{"compound": "CdHg4STe4", "space_group": "Imm2", "method": "PET-MAD-S 1.6 (machine-learned potential)", "formation enthalpy [eV atom⁻¹]": -0.3}
{"compound": "RbCs2NbO4", "space_group": "I-42m", "method": "DFT-LDA", "remark": "doubtful: it includes the strain energy of another functional's geometry", "formation enthalpy [eV atom⁻¹]": -2.3}
{"compound": "RuIr3", "space_group": "Pmmm", "method": "PET-MAD-S 1.6 (machine-learned potential)", "formation enthalpy [eV atom⁻¹]": 0.0}
{"compound": "Li2In2STe3", "space_group": "C2", "method": "MACE-MPA-0 (machine-learned potential)", "formation enthalpy [eV atom⁻¹]": -0.7}
{"compound": "BePbGe2P4", "space_group": "I-4", "method": "GGA-PBEsol", "formation enthalpy [eV atom⁻¹]": 0.1}
{"compound": "Hf2N2O", "space_group": "I4/mmm", "method": "GGA-PBEsol", "remark": "doubtful: two programs disagree under PBEsol", "formation enthalpy [eV atom⁻¹]": -2.2}
{"compound": "RbICl", "space_group": "Cm", "method": "GGA-PBEsol", "formation enthalpy [eV atom⁻¹]": -1.3}
{"compound": "Ba3SeO6", "space_group": "R-3", "method": "DFT-LDA", "formation enthalpy [eV atom⁻¹]": -2.5}
{"compound": "SrLaAgGe", "space_group": "F-43m", "method": "GGA-PBEsol", "formation enthalpy [eV atom⁻¹]": -0.5}
{"compound": "VWRhPt", "space_group": "Pmmm", "method": "RPA@r2SCAN", "remark": "doubtful: it includes the strain energy of another functional's geometry", "formation enthalpy [eV atom⁻¹]": -0.4}
{"compound": "ordered Ga2Te2.5Se0.5", "space_group": "Cm", "method": "PET-OMAD-S+D3(BJ) (machine-learned potential)", "formation enthalpy [eV atom⁻¹]": -0.2}
{"compound": "Ta2Ni2Ga", "space_group": "Cmmm", "method": "r²SCAN", "formation enthalpy [eV atom⁻¹]": -0.3}
{"compound": "ZrRhPdAg", "space_group": "Pmmm", "method": "TPSS", "remark": "doubtful: it includes the strain energy of another functional's geometry", "formation enthalpy [eV atom⁻¹]": -0.6}
{"compound": "VCu7", "space_group": "Fm-3m", "method": "PET-OMat-S (machine-learned potential)", "formation enthalpy [eV atom⁻¹]": 0.1}
{"compound": "MoRuGe", "space_group": "P-6m2", "method": "PET-MAD-S 1.6 (machine-learned potential)", "formation enthalpy [eV atom⁻¹]": -0.1}
{"compound": "Ni2AuSn", "space_group": "I4/mmm", "method": "MS-B86bl", "remark": "doubtful: it includes the strain energy of another functional's geometry", "formation enthalpy [eV atom⁻¹]": -0.1}